First-principles data

V_S near the a-HfO2/1L-WS2 interface, 1.5 Å into the monolayer WS2 from interface 1, total charge 0, reaction: the S vacancy + H2 → 2 H on its cations by RPBE + transition-state theory with a kT/h prefactor (remark: one path at one site in one model; not checked against measurements) -> log₁₀ of the forward reaction rate (s⁻¹) including zero-point energy at 125 °C 5.3, log₁₀ of the forward reaction rate (s⁻¹) including zero-point energy at 400 °C 8.6, log10 of the ZPE-corrected reverse rate constant in s⁻¹ at 125 °C 0.1, log10 of the ZPE-corrected reverse rate constant in s⁻¹ at 400 °C 5.6
Si(001)/Si4O5N2 system, Si dangling bond (backed by three Si, a model of the Pb1 centre) near the interface, 1.0 Å into the Si from interface 2, total charge +1, reaction: Si-H + H in a bond of the channel → bare Si + H2 by HISS + transition-state theory with a kT/h prefactor (remark: one path at one site in one model; the H2 is bound to the site; the reactants have a lower arrangement; the same calculation in HSE06 missed its lab check) -> log₁₀ of the forward reaction rate (s⁻¹) including zero-point energy at 125 °C 4.5, log₁₀ of the forward reaction rate (s⁻¹) including zero-point energy at 400 °C 8.2
O dangling bond (backed by one Si) near the interface of SiO2 on Si(001), 3.8 Å into the amorphous SiO2 from interface 1, total charge 0, reaction: O-H + H′2 → O-H′ + HH′ by r2SCAN + transition-state theory with a kT/h prefactor (remark: one path at one site in one model; the reactants have a lower arrangement; the same calculation in HSE06 missed its lab check) -> log₁₀ of the forward reaction rate (s⁻¹) including zero-point energy at 125 °C -20.9, log₁₀ of the forward reaction rate (s⁻¹) including zero-point energy at 400 °C -6.9
2Si+1Ga-backed N dangling-bond trap near Si3N4 on polar-face GaN, 1.1 Å into the amorphous Si3N4 from interface 1, the Ga face, (0001), of GaN against Si3N4, total charge 0, reaction: N• + H2 → N-H + H by r2SCAN+rVV10 + transition-state theory with a kT/h prefactor (remark: one path at one site in one model; the released atom ends up bonded, not free; not checked against measurements) -> log₁₀ of the forward reaction rate (s⁻¹) including zero-point energy at 125 °C 10.7, log₁₀ of the forward reaction rate (s⁻¹) including zero-point energy at 400 °C 11.8
N3≡Ga• dangling bond near the Al2O3/Al0.25Ga0.75N(0001) interface, 0.9 Å into the Al0.25Ga0.75N from interface 1, the Ga face, (0001), of Al0.25Ga0.75N against Al2O3, total charge 0, reaction: Ga-H + H′2 → Ga-H′ + HH′ by HISS + transition-state theory with a kT/h prefactor (remark: one path at one site in one model; not checked against measurements) -> log₁₀ of the forward reaction rate (s⁻¹) including zero-point energy at 125 °C -2.4, log₁₀ of the forward reaction rate (s⁻¹) including zero-point energy at 400 °C 4.1, log10 of the ZPE-corrected reverse rate constant in s⁻¹ at 125 °C -7.0, log10 of the ZPE-corrected reverse rate constant in s⁻¹ at 400 °C 1.4
V_S near the a-Al2O3/1L-MoS2 interface, 1.5 Å into the monolayer MoS2 from interface 1, total charge 0, reaction: the S vacancy + H2 → 2 H on its cations by RPBE + transition-state theory with a kT/h prefactor (remark: one path at one site in one model; not checked against measurements) -> log₁₀ of the forward reaction rate (s⁻¹) including zero-point energy at 125 °C 4.1, log₁₀ of the forward reaction rate (s⁻¹) including zero-point energy at 400 °C 8.0, log10 of the ZPE-corrected reverse rate constant in s⁻¹ at 125 °C 2.0, log10 of the ZPE-corrected reverse rate constant in s⁻¹ at 400 °C 6.7
a regular Ga-O bond near the interface of amorphous HfO2 on amorphous InGaZnO4, 1.4 Å into the amorphous InGaZnO4 from interface 1, total charge 0, reaction: among the atoms of Ga-O + HF, a step that breaks Ga-O, In-O, In-O, In-O, In-F, In-O, In-O, Zn-O, Zn-O, O-Hf, O-Hf and Hf-O and forms Ga-F, Ga-O, Ga-O, Ga-O, In-O, In-O, In-O, In-O, Zn-O, O-Hf, Hf-O, Hf-O and Hf-H by RPBE + transition-state theory with a kT/h prefactor (remark: one path at one site in one model; a more direct path may be much lower; may include a change elsewhere in the stack; not checked against measurements) -> log₁₀ of the forward reaction rate (s⁻¹) including zero-point energy at 125 °C -4.5, log₁₀ of the forward reaction rate (s⁻¹) including zero-point energy at 400 °C 2.8, log10 of the ZPE-corrected reverse rate constant in s⁻¹ at 125 °C 9.1, log10 of the ZPE-corrected reverse rate constant in s⁻¹ at 400 °C 10.9
O vacancy near the interface of orthorhombic Hf0.5Zr0.5O2(100) on amorphous Al2O3, 0.0 Å into the amorphous Al2O3 from interface 1, total charge 0, reaction: among the atoms of the O vacancy + H2, a step that breaks Al-H and Al-H and forms Zr-H and Hf-H by RPBE + transition-state theory with a kT/h prefactor (remark: one path at one site in one model; a more direct path may be much lower; a higher saddle may be missing; more than one step, with one saddle converged; not checked against measurements) -> log₁₀ of the forward reaction rate (s⁻¹) including zero-point energy at 125 °C 0.7, log₁₀ of the forward reaction rate (s⁻¹) including zero-point energy at 400 °C 5.9
a Si dangling bond (backed by three Si) near the interface of Si2N2O on Si(001), 1.0 Å into the Si from interface 2, total charge 0, reaction: Si• + HF → Si-F + H by r2SCAN+rVV10 + transition-state theory with a kT/h prefactor (remark: one path at one site in one model; a route with other bond changes is lower; the released atom ends up bonded, not free; not checked against measurements) -> log₁₀ of the forward reaction rate (s⁻¹) including zero-point energy at 125 °C 1.9, log₁₀ of the forward reaction rate (s⁻¹) including zero-point energy at 400 °C 6.6, log10 of the ZPE-corrected reverse rate constant in s⁻¹ at 125 °C -6.3, log10 of the ZPE-corrected reverse rate constant in s⁻¹ at 400 °C 1.8
O vacancy near the amorphous Al2O3/amorphous InGa3Zn2O8 interface, 4.9 Å into the amorphous InGa3Zn2O8 from interface 1, total charge +2, reaction: H in the O vacancy + H on a nearby anion → the vacancy + H2 by HISS + transition-state theory with a kT/h prefactor (remark: one path at one site in one model; not checked against measurements) -> log₁₀ of the forward reaction rate (s⁻¹) including zero-point energy at 125 °C -2.0, log₁₀ of the forward reaction rate (s⁻¹) including zero-point energy at 400 °C 4.3
Si dangling bond bonded to two C atoms and one N atom near the interface between nitrided SiO2 and 4H-SiC(11-20), 0.6 Å into the 4H-SiC from interface 2, total charge 0, reaction: Si-H + H′2 → Si-H′ + HH′ by r2SCAN+rVV10 + transition-state theory with a kT/h prefactor (remark: one path at one site in one model; the same calculation in HSE06 missed its lab check) -> log₁₀ of the forward reaction rate (s⁻¹) including zero-point energy at 125 °C -12.4, log₁₀ of the forward reaction rate (s⁻¹) including zero-point energy at 400 °C -1.8, log10 of the ZPE-corrected reverse rate constant in s⁻¹ at 125 °C -20.3, log10 of the ZPE-corrected reverse rate constant in s⁻¹ at 400 °C -6.5
regular Si-O bond near the interface of Al2O3 on Si(001), 0.0 Å into the Si from interface 1, the upper (001) face of Si against Al2O3, total charge 0, reaction: Si-O + H2 → Si-H + H-O by r2SCAN+rVV10 + transition-state theory with a kT/h prefactor (remark: one path at one site in one model; not checked against measurements) -> log₁₀ of the forward reaction rate (s⁻¹) including zero-point energy at 125 °C -17.8, log₁₀ of the forward reaction rate (s⁻¹) including zero-point energy at 400 °C -5.0, log10 of the ZPE-corrected reverse rate constant in s⁻¹ at 125 °C 7.6, log10 of the ZPE-corrected reverse rate constant in s⁻¹ at 400 °C 10.0
O vacancy near the interface of orthorhombic HfO2(100) on amorphous SiO2, 0.3 Å into the orthorhombic HfO2 from interface 1, total charge +1, reaction: H in the O vacancy → the vacancy + H on a nearby anion by r2SCAN + transition-state theory with a kT/h prefactor (remark: one path at one site in one model; not checked against measurements) -> log₁₀ of the forward reaction rate (s⁻¹) including zero-point energy at 125 °C -1.7, log₁₀ of the forward reaction rate (s⁻¹) including zero-point energy at 400 °C 4.5, log10 of the ZPE-corrected reverse rate constant in s⁻¹ at 125 °C 6.5, log10 of the ZPE-corrected reverse rate constant in s⁻¹ at 400 °C 9.3
near-interface Ge dangling bond with three Ge back-bonds at GeO2/Ge(001), 1.5 Å into the Ge from interface 2, total charge 0, reaction: Ge• + HF → Ge-F + H by RPBE + transition-state theory with a kT/h prefactor (remark: one path at one site in one model; the released atom ends up bonded, not free; more than one step, with one saddle converged; the reactants have a lower arrangement; not checked against measurements) -> log₁₀ of the forward reaction rate (s⁻¹) including zero-point energy at 125 °C -3.1, log₁₀ of the forward reaction rate (s⁻¹) including zero-point energy at 400 °C 3.7
regular O atom near the interface of amorphous Al2O3 on ZnO(11-20), 5.3 Å into the amorphous Al2O3 from interface 1, total charge +1, reaction: O-H → H on another O, sought towards the channel's middle by HSE06 + transition-state theory with a kT/h prefactor (remark: one path at one site in one model; not checked against measurements) -> log₁₀ of the forward reaction rate (s⁻¹) including zero-point energy at 125 °C 0.2, log₁₀ of the forward reaction rate (s⁻¹) including zero-point energy at 400 °C 5.7, log10 of the ZPE-corrected reverse rate constant in s⁻¹ at 125 °C 1.5, log10 of the ZPE-corrected reverse rate constant in s⁻¹ at 400 °C 6.4
N3≡Ga• dangling bond near the SiO2/Al0.25Ga0.75N polar-face interfaces, 0.6 Å into the Al0.25Ga0.75N from interface 1, the metal face, (0001), of Al0.25Ga0.75N against SiO2, total charge 0, reaction: Ga• + H2 → Ga-H + H by HISS + transition-state theory with a kT/h prefactor (remark: one path at one site in one model; the H2 is bound to the site; the released atom ends up bonded, not free; not checked against measurements) -> log₁₀ of the forward reaction rate (s⁻¹) including zero-point energy at 125 °C 1.0, log₁₀ of the forward reaction rate (s⁻¹) including zero-point energy at 400 °C 6.1, log10 of the ZPE-corrected reverse rate constant in s⁻¹ at 125 °C 2.4, log10 of the ZPE-corrected reverse rate constant in s⁻¹ at 400 °C 6.9
ordinary Al–O bond in the vicinity of the interface of amorphous Al2O3 on amorphous In3GaZn2O8, 2.8 Å into the amorphous Al2O3 from interface 2, total charge 0, reaction: Al-O + H2O → Al-OH + H-O by HISS + transition-state theory with a kT/h prefactor (remark: one path at one site in one model; the bonds that change differ from those named; may include a change elsewhere in the stack; not checked against measurements) -> log₁₀ of the forward reaction rate (s⁻¹) including zero-point energy at 125 °C 8.8, log₁₀ of the forward reaction rate (s⁻¹) including zero-point energy at 400 °C 10.7
ordinary Al–O bond in the vicinity of the interface of amorphous Al2O3 on amorphous InGaZn4O7, 2.9 Å into the amorphous Al2O3 from interface 1, total charge 0, reaction: Al-O + H2O → Al-OH + H-O by r2SCAN+rVV10 + transition-state theory with a kT/h prefactor (remark: one path at one site in one model; the bonds that change differ from those named; more than one step, with one saddle converged; not checked against measurements) -> log₁₀ of the forward reaction rate (s⁻¹) including zero-point energy at 125 °C -2.4, log₁₀ of the forward reaction rate (s⁻¹) including zero-point energy at 400 °C 4.1, log10 of the ZPE-corrected reverse rate constant in s⁻¹ at 125 °C 3.0, log10 of the ZPE-corrected reverse rate constant in s⁻¹ at 400 °C 7.3
O vacancy near the amorphous SiO2/amorphous InGaZnO4 interface, 1.3 Å into the amorphous InGaZnO4 from interface 1, total charge +2, reaction: H in the O vacancy + H on a nearby anion → the vacancy + H2 by HISS + transition-state theory with a kT/h prefactor (remark: one path at one site in one model; not checked against measurements) -> log₁₀ of the forward reaction rate (s⁻¹) including zero-point energy at 125 °C 5.6, log₁₀ of the forward reaction rate (s⁻¹) including zero-point energy at 400 °C 8.8, log10 of the ZPE-corrected reverse rate constant in s⁻¹ at 125 °C 10.9, log10 of the ZPE-corrected reverse rate constant in s⁻¹ at 400 °C 11.9
a Si dangling bond (backed by two Si and one O) near the interface of HfSiO4 on Si(001), 0.7 Å into the Si from interface 1, the upper (001) face of Si against HfSiO4, total charge 0, reaction: Si• + H2 → Si-H + H by r2SCAN+rVV10 + transition-state theory with a kT/h prefactor (remark: one path at one site in one model; the released atom ends up bonded, not free; the same calculation in HSE06 missed its lab check) -> log₁₀ of the forward reaction rate (s⁻¹) including zero-point energy at 125 °C 6.3, log₁₀ of the forward reaction rate (s⁻¹) including zero-point energy at 400 °C 9.2
vacant N site near the interface of Si3N4 on both polar faces of Al0.25Ga0.75N, 1.2 Å into the amorphous Si3N4 from interface 1, the metal face, (0001), of Al0.25Ga0.75N against Si3N4, total charge +2, reaction: H in the N vacancy → the vacancy + H on a nearby anion by HISS + transition-state theory with a kT/h prefactor (remark: one path at one site in one model; a higher saddle may be missing; more than one step, with one saddle converged; not checked against measurements) -> log₁₀ of the forward reaction rate (s⁻¹) including zero-point energy at 125 °C -21.2, log₁₀ of the forward reaction rate (s⁻¹) including zero-point energy at 400 °C -7.1
near-interface regular oxygen atom, a-HfO2 on a-InGa3Zn2O8, 4.0 Å into the amorphous InGa3Zn2O8 from interface 2, total charge +1, reaction: O-H → H on another O, sought towards the channel's middle by HSE06 + transition-state theory with a kT/h prefactor (remark: one path at one site in one model; not checked against measurements) -> log₁₀ of the forward reaction rate (s⁻¹) including zero-point energy at 125 °C -1.3, log₁₀ of the forward reaction rate (s⁻¹) including zero-point energy at 400 °C 4.7
regular Si-O bond near the interface of orthorhombic Hf0.5Zr0.5O2(100) on amorphous SiO2, 0.6 Å into the amorphous SiO2 from interface 1, total charge 0, reaction: among the atoms of Si-O + HF, a step that breaks Hf-O, Hf-O, Si-O, Si-F and O-H and forms Hf-O, Hf-O, Si-F, Si-O and O-H by HISS + transition-state theory with a kT/h prefactor (remark: one path at one site in one model; a more direct path may be much lower; may include a change elsewhere in the stack; more than one step, with one saddle converged; not checked against measurements) -> log₁₀ of the forward reaction rate (s⁻¹) including zero-point energy at 125 °C -15.7, log₁₀ of the forward reaction rate (s⁻¹) including zero-point energy at 400 °C -3.8, log10 of the ZPE-corrected reverse rate constant in s⁻¹ at 125 °C 10.5, log10 of the ZPE-corrected reverse rate constant in s⁻¹ at 400 °C 11.7
normal As-As bond close to the interface between Al2O3 and the As-terminated In0.5Ga0.5As(001) surface, 1.2 Å into the In0.5Ga0.5As from interface 1, the upper As-terminated (001) face of In0.5Ga0.5As against Al2O3, total charge 0, reaction: among the atoms of As-As + HF, a step that breaks As-As, Al-O and F-H and forms As-As, As-H, Al-F and Al-F by r2SCAN+rVV10 + transition-state theory with a kT/h prefactor (remark: one path at one site in one model; a more direct path may be much lower; an end point may not be fully relaxed; the path dips below its start; not checked against measurements) -> log₁₀ of the forward reaction rate (s⁻¹) including zero-point energy at 125 °C 9.5, log₁₀ of the forward reaction rate (s⁻¹) including zero-point energy at 400 °C 11.1